Calculated properties

- CsGeSbCl6 in No. 160: r²SCAN+rVV10 formation energy from the elements -1.33 eV atom⁻¹
- NiSnS in Pca21: DFT (r2SCAN) formation energy from the elements -0.41 eV atom⁻¹